First-principles data

DFT-PBEsol run on (100) ordered Hf0.5Zr0.5C surface [P4/nmm], slab thickness = 8.2 Å finished: average DOS within approximately ±0.2 eV of the Fermi level = 0.418 states/eV per atom
DFT-PBE run on Co2GaAl2 [P3m1], (11-20) surface, 6.0 Å film finished: average DOS within approximately ±0.2 eV of the Fermi level = 0.929 states/eV per atom
r2SCAN+rVV10 run on PdAuSn8 [C222], (010) surface, 17.3 Å film (remark: doubtful) finished: average DOS within approximately ±0.2 eV of the Fermi level = 0.422 states/eV per atom
PBE+D3(BJ) run on ZrSnTe4 [P2/m], two-dimensional (2D) nanosheet, 2L finished: average DOS within approximately ±0.2 eV of the Fermi level = 0.356 states/eV per atom
MS2 run on bcc Fe [Im-3m] finished: average DOS within approximately ±0.2 eV of the Fermi level = 0.865 states/eV per atom, average electron speed at the Fermi level = 4.478 10⁵ m/s, spin polarization around the Fermi energy = 46.00 %, largest single-site spin moment (m_max) = 2.177 Bohr magnetons; vs experiment: ordered moment = 2.175 μB (α, for Fe, 300 K, spin moment)
WC+SOC run on TaWS4 [Pmma], two-dimensional (2D) nanosheet, 2L finished: average DOS within approximately ±0.2 eV of the Fermi level = 0.439 states/eV per atom
DFT (LDA) run on (111) Cu3Au-type Pt3Zn surface, slab thickness = 6.7 Å finished: average DOS within approximately ±0.2 eV of the Fermi level = 0.968 states/eV per atom
DFT-PBE run on CdGeSe3 [R3m] finished: average DOS within approximately ±0.2 eV of the Fermi level = 0.628 states/eV per atom
DFT-PBE run on MgAl2 [Cmcm], (100) surface, 8.3 Å film (remark: doubtful) finished: average DOS within approximately ±0.2 eV of the Fermi level = 0.358 states/eV per atom
DFT-PBE run on TiHfCN [P4/mmm], (110) surface, 8.9 Å film finished: average DOS within approximately ±0.2 eV of the Fermi level = 0.233 states/eV per atom
WC run on (100) Li2Sn5 surface [P4/mbm], slab thickness = 15.2 Å finished: average DOS within approximately ±0.2 eV of the Fermi level = 0.345 states/eV per atom
DFT (LDA) run on (010) CoNiSi2 surface [Pmn21], slab thickness = 5.2 Å finished: average DOS within approximately ±0.2 eV of the Fermi level = 0.968 states/eV per atom
DFT (r2SCAN) run on Nb4CN [P21/m], (010) surface, 7.8 Å film finished: average DOS within approximately ±0.2 eV of the Fermi level = 0.721 states/eV per atom
DFT-PBE run on RhCuAl4 [I422] finished: average DOS within approximately ±0.2 eV of the Fermi level = 0.379 states/eV per atom
DFT-PBEsol run on FeRh, (110) film, about 11 Å thick finished: average DOS within approximately ±0.2 eV of the Fermi level = 0.866 states/eV per atom, spin polarization around the Fermi energy = -64.04 %, largest single-site spin moment (m_max) = 3.244 Bohr magnetons
DFT-PBE run on β-MoGe2 [I4/mmm], (110) surface, 11.8 Å film finished: average DOS within approximately ±0.2 eV of the Fermi level = 0.687 states/eV per atom